First-principles data

ordered Sc₀.₆₂₅Al₀.₃₇₅N (#166), external pressure of 4 GPa by r²SCAN+rVV10 => harmonic average of the effective mass of holes over crystal directions 0.445 m₀
HfZr₂TiO₈ (#6), ε_[100] = +2.4%, uniaxial by DFT-PBE => harmonic average of the effective mass of holes over crystal directions 2.866 m₀, energy relative to the unstrained structure 2.146 meV/atom, uniaxial stress (+ tensile, − compressive) 1.454 GPa
K₃TeF (#221), (001) in-plane biaxial strain of -1.2% by DFT-PBEsol => harmonic average of the effective mass of holes over crystal directions 0.632 m₀, energy relative to the unstrained structure 1.607 meV/atom, ⟨σ∥⟩ (tension positive) -0.667 GPa
Ge6STe5 (P1) by DFT-PBEsol => harmonic average of the effective mass of holes over crystal directions 0.162 m₀
Sc₂InGaO₆ (#146) by MS2 => harmonic average of the effective mass of holes over crystal directions 2.043 m₀
Zn₂SnSiO₆ (#146), +2.4% (0001) biaxial strain, out-of-plane dimension fixed by PBE+D3(BJ) => harmonic average of the effective mass of holes over crystal directions 2.952 m₀
MgCdAl₄O₈ (#216) by rSCAN (remark: doubtful) => harmonic average of the effective mass of holes over crystal directions 1.107 m₀
LaScTa2O8 (C2) by DFT-PBE (remark: doubtful) => harmonic average of the effective mass of holes over crystal directions 2.422 m₀
ferroelectric LiTaO3 (R3c) by DFT-PBE (remark: doubtful) => harmonic average of the effective mass of holes over crystal directions 1.921 m₀
ZrSnO₄ (#5), (001) in-plane biaxial strain of +1.5% by DFT (LDA) (remark: doubtful) => harmonic average of the effective mass of holes over crystal directions 7.252 m₀
CaSrTi₂O₆ (#38) by DFT-PBEsol => harmonic average of the effective mass of holes over crystal directions 1.216 m₀
hafnium silicate (#119) by DFT-PBEsol => harmonic average of the effective mass of holes over crystal directions 5.214 m₀
MgHfO3 (P4mm) by SCAN (remark: doubtful) => harmonic average of the effective mass of holes over crystal directions 1.751 m₀
spinel In₂CdS₄ by DFT (LDA) => harmonic average of the effective mass of holes over crystal directions 0.906 m₀; vs experimental value: hole mass = 0.3 m_e
K₂NbBiO₆ (#146) by DFT-PBEsol (remark: doubtful) => harmonic average of the effective mass of holes over crystal directions 5.715 m₀
ordered Sn₀.₁₂₅Ge₀.₈₇₅Se (#8) by rVV10 => harmonic average of the effective mass of holes over crystal directions 0.411 m₀, G_VRH 14.73 GPa, isotropic Young's modulus in the Voigt–Reuss–Hill (VRH) scheme 37.72 GPa, isotropic Poisson ratio (VRH) 0.281